DFT (r2SCAN) run on LiPt2Al (Fm-3m, cubic) finished: average volume per atom = 13.3 Å³/atom
DFT (r2SCAN) run on Mg4Al11O20 (R-3m, rhombohedral) finished: formation energy = -3.18 eV atom⁻¹
derived from HSE06, and from the study of doping limits (r²SCAN+rVV10, against HSE06's band edges) run on ZnIn8Al6SiP16 (P-4) finished: energy span from the hole-doping limit to the electron-doping limit = 0.40 eV
r²SCAN+rVV10, against HSE06's band edges run on ThPI (R-3m, rhombohedral), substitutional Si on the P site (Si_P) finished: defect donor level below the conduction band edge = 0.75 eV, acceptor CTL w.r.t. VBM = 1.04 eV, trap depth of the deepest defect level, relative to the nearest band edge = 0.75 eV, peak position of the acceptor luminescence band = 0.47 eV, classical capture barrier = 0.13 eV
hybrid DFT (HSE06) run on CuBeAlO3 (R-3m, rhombohedral) finished: theoretical band gap = 3.69 eV
hybrid DFT (HSE06) run on Rb2CeO3 (C2/m, monoclinic) finished: theoretical min. direct gap = 4.03 eV, theoretical E_g^SOC = 3.89 eV
r²SCAN+rVV10 run on BiRuO3(SeO4) (P-3, trigonal) finished: formation energy = -0.98 eV atom⁻¹
DFT (r2SCAN) run on Nb4PtZn2 (Cmmm, orthorhombic), (201)-oriented surface finished: workfunction = 4.12 eV
r²SCAN+rVV10 run on Pd2Cd3 (P4132, cubic) finished: average volume per atom = 17.7 Å³/atom
hybrid DFT (HSE06) run on Pt2InS3 (P-3m1, trigonal) finished: average volume per atom = 20.8 Å³/atom
DFT (r2SCAN) run on La2Pd2Bi (P4/mbm, tetragonal) finished: average volume per atom = 25.5 Å³/atom
r²SCAN+rVV10 run on Na2Hf8C7O2 (R-3m), (0001) surface finished: workfunction = 3.79 eV